DFT results

Q: What does DFT-HSE06 give for HfS2 (space group P6_3/mmc)?
A: The calculated minimum direct band gap is 1.83 eV.

Task: estimate the DFT-HSE06 result for CaClHO (space group P6_3mc).
Answer: calculated minimum direct band gap 6.89 eV

Task: estimate the DFT-HSE06 result for Cs2GeSe3 (space group C2/m).
Answer: calculated minimum direct band gap 2.77 eV

Task: estimate the DFT-HSE06 result for CuK2S4Ta (space group Fddd).
Answer: calculated minimum direct band gap 3.25 eV, theoretical density 3.42 g/cm^3 and formation energy ΔE_cp relative to the most competing phases 13 meV/atom

Q: What does DFT-r2SCAN give for pyrochroite H2MnO2?
A: The calculated minimum direct band gap is 1.89 eV.

Q: What does DFT-HSE06 give for BaCu2O2 (space group I41/amd)?
A: The calculated minimum direct band gap is 2.58 eV.

Task: estimate the DFT-HSE06 result for F6PaRb (space group Cmme).
Answer: calculated minimum direct band gap 6.47 eV

Q: What does DFT-HSE06 give for ClInLa2S4 (space group Pbam)?
A: The calculated minimum direct band gap is 2.21 eV.